the gas-phase reaction Al(CH3)2I → Al(CH3)I + CH3 was studied in rev-vdW-DF2//PBE0-D3(BJ) (remark: not checked against measurements), where its ΔH_298K of reaction equals 320.8 kJ/mol.

the gas-phase reaction Si(CH3)3(N(CH3)2) + Si(OH)(NH2)3 → Si(CH3)3(OSi(NH2)3) + HN(CH3)2 (second reactant: a molecular model of a silanol on nitride; surface modeled: silicon nitride) was studied in PW6B95-D3(BJ)//ωB97X-D3(BJ) (remark: not checked against measurements), where its 298 K reaction enthalpy equals -72.7 kJ/mol.

the gas-phase formation of SiH(CH3)3 and BH2Cl from SiCl(CH3)3 and BH3 via ligand exchange was studied in PBE0-D3(BJ)//ωB97X-D3(BJ) (remark: not checked against measurements), where its 298 K reaction enthalpy equals 12.3 kJ/mol.

the gas-phase reaction SiH3(nPr) → SiH2 + C3H8 was studied in ωB97M(2)//PBE0-D3(BJ), where its ΔH_298K for the reaction equals 222.2 kJ/mol.

Within ωB97M(2)//PBE0-D3(BJ), the gas-phase reaction Ga(iPr-amd)3 + H2O → Ga(OH)(iPr-amd)2 + HiPr-amd (iPr-amd: N,N'-diisopropylacetamidinato) (remark: not checked against measurements) is found to have a ΔH_298K for the reaction of 2.2 kJ/mol.

Within CCSD(T)//PBE0-D3(BJ), the gas-phase reaction SiMe3(tBu) → SiHMe3 + Me2C=CH2 (remark: not checked against measurements) is found to have a ΔH_298K for the reaction of 102.8 kJ/mol.

the gas-phase reaction SiBr2(CH3)2 → C2H6 + SiBr2 was studied in CCSD(T)//PBE0-D3(BJ) (remark: not checked against measurements), where its ΔH_298K of reaction equals 208.0 kJ/mol.

Within CCSD(T)//PBE0-D3(BJ), the gas-phase reaction cyclo[C(CH2CH3)CH2CH2CH2CH] → cyclo[C(CH2CH3)CHCH2CHCH] + H2 (remark: not checked against measurements) is found to have a ΔH_298K of reaction of 102.1 kJ/mol.

the gas-phase reaction NiHF → Ni + HF was studied in CCSD(T)//PBE0-D3(BJ) (remark: not checked against measurements; a ground state's spin is unsure; a large T1 diagnostic), where its ΔH_298K for the reaction equals 126.0 kJ/mol.

Within ωB97M-V//PBE0-D3(BJ), the gas-phase reaction IrCl(CO)2 + H2 → IrH(CO)2 + HCl (remark: not checked against measurements) is found to have a ΔH_298K for the reaction of 101.0 kJ/mol, a Gibbs energy change on reaction at 298 K and 1 bar of 91 kJ/mol, a Gibbs energy change on reaction at 500 K and 1 bar of 84 kJ/mol and a Gibbs energy change on reaction at 700 K and 1 bar of 77 kJ/mol.

the gas-phase proton-transfer reaction Ga(CH3)3 + H2O2 → Ga(CH3)2(OOH) + CH4 was studied in ωB97M-V//ωB97X-D3(BJ), where its 298 K reaction enthalpy equals -94.2 kJ/mol, its reaction free energy ΔG at 100 °C and 1 bar equals -90.5 kJ/mol, its reaction free energy ΔG at 200 °C and 1 bar equals -89.5 kJ/mol, its reaction free energy ΔG at 300 °C and 1 bar equals -88.4 kJ/mol and its reaction free energy ΔG at 400 °C and 1 bar equals -87.3 kJ/mol.

Within PBE0-D3(BJ)//ωB97X-D3(BJ), the gas-phase formation of Hf(CH3)I3 and Al(CH3)2I from HfI4 and Al(CH3)3 via ligand exchange (remark: not checked against measurements) is found to have a 298 K reaction enthalpy of 12.9 kJ/mol.